Simulation summary

crystal  symmetry  system  theory  remark  result
BaCaHf₂O₆  P4/mmm, no. 123  -  DFT-PBE  doubtful  hole mass (harmonic mean over directions) 1.196 m_e
MgZnPI  P3m1, no. 156  4 GPa  DFT-PBEsol  -  hole mass (harmonic mean over directions) 0.547 m_e
GaB₂N₃  Imm2, no. 44  -  DFT-PBEsol  doubtful  hole mass (harmonic mean over directions) 0.702 m_e
cubic SrTiO₃  Pm3̄m, no. 221  uniaxially strained by +1.2% along [110]  DFT-r2SCAN  -  hole mass (harmonic mean over directions) 1.150 m_e
SnSi₃O₈  Immm, no. 71  -  DFT-PBEsol  -  hole mass (harmonic mean over directions) 1.316 m_e
ScInGa₂O₆  P3m1, no. 156  +1% (0001) biaxial strain  DFT-PBEsol  doubtful  hole mass (harmonic mean over directions) 0.653 m_e
InBN2  P3m1  -  DFT-PBE  -  hole mass (harmonic mean over directions) 0.347 m_e
MgSn₂ZnO₄  P4mm, no. 99  -  AM05  -  hole mass (harmonic mean over directions) 0.692 m_e
Ba₂PbSn₃O₉  P4/mmm, no. 123  -  mBJ  doubtful  hole mass (harmonic mean over directions) 1.816 m_e
MgZnO₂  Pmmn, no. 59  uniaxially strained by +2.4% along [001]  DFT-r2SCAN  -  hole mass (harmonic mean over directions) 1.343 m_e; energy relative to the unstrained cell 4.250 meV/atom; uniaxial stress, positive in tension 5.938 GPa
HfSn₃S₈  R3̄m, no. 166  +1% (0001) biaxial strain  DFT-r2SCAN  doubtful  hole mass (harmonic mean over directions) 1.038 m_e
GeHfO₄  P6̄m2, no. 187  -  LAK  doubtful  hole mass (harmonic mean over directions) 2.832 m_e
HfZrO₄  P4/mmm, no. 123  2 GPa  mBJ  doubtful  hole mass (harmonic mean over directions) 0.771 m_e
Pb3Ti2SnO9  Cm  +3% shear strain between [001] and [010]  DFT-PBE  -  hole mass (harmonic mean over directions) 0.579 m_e
ZrSnSi₂O₈  Immm, no. 71  -  DFT-PBEsol  -  hole mass (harmonic mean over directions) 1.563 m_e
CuInP₂Se₆  -  sheet, uniaxial Δa/a0 = -2%, with a the shortest lattice vector  DFT-PBEsol  doubtful: the cell may not be fully relaxed  hole mass (harmonic mean over directions) 0.488 m_e; energy relative to the unstrained cell 2.412 meV/atom; uniaxial stress, positive in tension -1.131 N/m